Calculated properties

1. LiCaSb [P4/nmm, no. 129], +3% equibiaxial strain in (001): PET-OMat-S+D3(BJ) (machine-learned potential) ΔE vs. the undeformed cell 9.530 meV per atom, average in-plane normal stress (+ tensile, − compressive) 2.014 GPa
2. HfSnS₄ [Cmmm, no. 65], +2% equibiaxial strain in (001), other strain components zero: PBE ΔE vs. the undeformed cell 7.904 meV per atom, average in-plane normal stress (+ tensile, − compressive) 2.633 GPa
3. Ag₃Al₅ [Amm2, no. 38], +0.75% [001] uniaxial strain: PBEsol (remark: doubtful) ΔE vs. the undeformed cell 0.271 meV per atom
4. In₂GaP₃ [P3m1, no. 156], -0.75% [0001] uniaxial strain: PET-OMat-S (machine-learned potential) ΔE vs. the undeformed cell 0.542 meV per atom, uniaxial stress (tension positive) -0.904 GPa
5. Mn₆FeNi₇ [P4/mmm, no. 123], -1.5% equibiaxial strain in (001): MEAM (force field) (remark: doubtful: it relaxed to a cell whose proportions differ from the given one's by over 8%) ΔE vs. the undeformed cell 1.537 meV per atom, average in-plane normal stress (+ tensile, − compressive) -1.274 GPa
6. anatase TiO₂ [I4₁/amd, no. 141], -0.75% [001] uniaxial strain: r2SCAN ΔE vs. the undeformed cell 0.503 meV per atom, uniaxial stress (tension positive) -0.910 GPa
7. CuIn₄ [I4/mmm, no. 139], +1.5% [100] uniaxial strain: PET-OMAD-S (machine-learned potential) ΔE vs. the undeformed cell 0.476 meV per atom, uniaxial stress (tension positive) 0.435 GPa
8. Ga₄Te₂SeS, freestanding sheet, uniaxially strained by +2% along a shortest lattice vector, transverse dimensions unchanged: PBEsol ΔE vs. the undeformed cell 2.411 meV per atom, uniaxial membrane stress (negative in compression) 1.306 N/m
9. B₂NP [R3m, no. 160], -0.8% equibiaxial strain in (0001): GFN1-xTB (tight binding) ΔE vs. the undeformed cell 1.725 meV per atom, average in-plane normal stress (+ tensile, − compressive) -3.912 GPa
10. Cu₂WS₂Se₂ [Fmm2, no. 42], +1.6% [010] uniaxial strain: PBE+D3(BJ) ΔE vs. the undeformed cell 1.038 meV per atom, uniaxial stress (tension positive) 1.016 GPa
11. SnSi2O6 [C222], +2.4% uniaxial strain along [010], other dimensions held: MACE-MPA-0 (machine-learned potential) ΔE vs. the undeformed cell 3.316 meV per atom, uniaxial stress (tension positive) 2.720 GPa
12. Pt₄Pd₃NiSi₈ [Pm, no. 6], +3% equibiaxial strain in (001), other strain components zero: MACE-MPA-0 (machine-learned potential) ΔE vs. the undeformed cell 27.18 meV per atom, average in-plane normal stress (+ tensile, − compressive) 8.957 GPa